r2SCAN run on Y3Al4 (Immm) finished: reflectance (450 nm) = 45 %, reflectance (550 nm) = 48 %, reflectance (633 nm) = 52 %, reflectance (650 nm) = 53 %
r2SCAN run on Sr₃Pd₂Zn₄ (C2/m, No. 12) finished: states at the Fermi level per eV per atom of its element (Sr 4d) = 0.56, states at the Fermi level per eV per atom of its element (Pd 4d) = 0.13, states at the Fermi level per eV per atom of its element (Zn 3d) = 0.006
r2SCAN run on Y₂Si (Pnma, No. 62) finished: states at the Fermi level = 0.37 per eV per atom
r2SCAN run on PdAg2Bi (F-43m) finished: shear modulus = 13.2 GPa, Young's modulus = 37.9 GPa, Poisson ratio = 0.44, density = 11.4 g/cm³, hydrostatic bulk modulus = 99.1 GPa, universal anisotropy index = 26
r2SCAN run on NiIn₅ (Pmma, No. 51) finished: volume = 22.2 Å³ per atom
r2SCAN run on MoNi15Zn4 (P4/mmm) finished: mean Bader basin volume (Mo) = 12.5 Å³, mean Bader basin volume (Ni) = 11.2 Å³, mean Bader basin volume (Zn) = 10.5 Å³
r2SCAN run on BaMg6In4 (P-6m2) finished: permittivity at 633 nm (ε1) = -14, permittivity at 633 nm (ε2) = 35
r2SCAN run on Ni8InSn2 (Immm) finished: states at Fermi level with spin-orbit coupling = 0.73 per eV per atom
r2SCAN+rVV10 run on bis(hydrazine)manganese(II) chloride (MnN₄H₈Cl₂) (C2/m, No. 12) finished: hole mass (at 2° from the normal to the ab plane) = 19 m_e, hole mass (along b) = 23 m_e
r2SCAN+rVV10 run on C₇H₄EuO₅P (Pna2₁, No. 33) finished: electrons per atom (filled shells, C 2p) = 2.7, band centre from the valence band top (filled shells, C 2p) = -4.40 eV, electrons per atom (filled shells, P 3p) = 1.3, band centre from the valence band top (filled shells, P 3p) = -5.45 eV, electrons per atom (filled shells, O 2p) = 4.8, band centre from the valence band top (filled shells, O 2p) = -3.08 eV
r2SCAN run on Cr₄Al₃ (I4/mmm, No. 139) finished: colour CIELAB (L*) = 78, colour CIELAB (a*) = 1, colour CIELAB (b*) = 0.00, colour CIELAB (C*) = 1
r2SCAN run on TlAgZrSeS₂ (P2₁/m, No. 11) finished: formation energy = -1.06 eV per atom
r2SCAN run on Y₄Zn₃Sn (R3̄m, No. 166) finished: states at Fermi level with spin-orbit coupling = 0.63 per eV per atom
r2SCAN run on Ba₆AgAu₂ (Pnnm, No. 58) finished: nearest neighbours (Ba–Au) = 3.29 Å, nearest neighbours (Ba–Ag) = 3.33 Å
r2SCAN run on Pt2Ag3Au (P-3m1) finished: elastic constant (C11) = 264 GPa, elastic constant (C12) = 124 GPa, elastic constant (C13) = 112 GPa, elastic constant (C33) = 238 GPa, elastic constant (C44) = 29.9 GPa, elastic constant (C14) = -13.5 GPa
r2SCAN run on La₂Al₃Ge₂ (C2/m, No. 12) finished: shear modulus = 47.0 GPa, Young's modulus = 116 GPa, Poisson ratio = 0.23, density = 5.33 g/cm³, hydrostatic bulk modulus = 71.5 GPa, universal anisotropy index = 0.38